Simulation summary

Crystal  Symmetry  Method  Remark  Mixing enthalpy with respect to F-43m ZrAuIn and F-43m ZrCuIn [meV atom⁻¹]
Zr2CuAuIn2  P-4m2, #115  LDA  doubtful: it includes the strain energy of another functional's geometry  13.54